Computed values

## mercury phosphide HgP (R-3m)
r2SCAN results
density: 7.95 g/cm³
cohesive energy: 1.91 eV/atom

## antiperovskite PbSc3B
r²SCAN+rVV10 results
density: 5.80 g/cm³
energy above competing phases: -33 meV/atom
cohesive energy: 5.04 eV/atom
states at Fermi level: 0.22 per eV per atom

## PrMgGa (P-62m)
PBEsol results
density: 5.44 g/cm³
energy above competing phases: -53 meV/atom
states at Fermi level: 0.21 per eV per atom

## Au-Sn compound Au3Sn (I4/mmm)
r2SCAN results
density: 15.48 g/cm³
energy above competing phases: 76 meV/atom
cohesive energy: 3.34 eV/atom
states at Fermi level: 0.25 per eV per atom

## CaFeO4 (P2/c)
r2SCAN results
density: 3.84 g/cm³
energy above competing phases: 190 meV/atom
cohesive energy: 4.72 eV/atom

## barium aluminum tin fluoride Ba2AlSn2F11 (P32)
r2SCAN results
density: 4.81 g/cm³
energy above competing phases: 48 meV/atom
cohesive energy: 4.93 eV/atom

## Bi2Se2S (Pnma)
r²SCAN+rVV10 results
density: 7.47 g/cm³
energy above competing phases: 9 meV/atom
cohesive energy: 3.15 eV/atom

## Cu-Ga compound Cu3Ga (P63/mmc)
revTPSS results
density: 9.05 g/cm³
states at Fermi level: 0.31 per eV per atom

## SrAs2O6 (P-31m)
r2SCAN results
density: 4.92 g/cm³
energy above competing phases: -100 meV/atom
cohesive energy: 4.63 eV/atom

## Hf3CS3 (R3m)
r2SCAN results
density: 8.47 g/cm³
energy above competing phases: 184 meV/atom
cohesive energy: 6.55 eV/atom
states at Fermi level: 0.42 per eV per atom

## SrNdSi4 (I-4m2)
r2SCAN results
density: 4.38 g/cm³
energy above competing phases: 6 meV/atom
states at Fermi level: 0.31 per eV per atom

## ordered Ge0.25Si0.75O2 (Immm)
r2SCAN results
density: 4.82 g/cm³
energy above competing phases: 131 meV/atom
cohesive energy: 5.94 eV/atom

## beta-lanthanum scandium borate (R32)
r²SCAN+U results
density: 3.80 g/cm³
energy above competing phases: -6 meV/atom
measured: LaSc3(BO3)4 (phase not stated): density 3.8 g/cm³ (single crystal)

## calcium iridium gallium silicide CaIr2GaSi (P4/nmm)
r2SCAN results
density: 10.07 g/cm³
energy above competing phases: -59 meV/atom
cohesive energy: 5.67 eV/atom
states at Fermi level: 0.29 per eV per atom

## calcium nickel germanide CaNi2Ge2 (I4/mmm)
r2SCAN results
density: 6.15 g/cm³
energy above competing phases: -44 meV/atom
cohesive energy: 4.38 eV/atom
states at Fermi level: 0.59 per eV per atom

## Tb7NiI12 (R-3)
r2SCAN results
density: 6.01 g/cm³
energy above competing phases: 2 meV/atom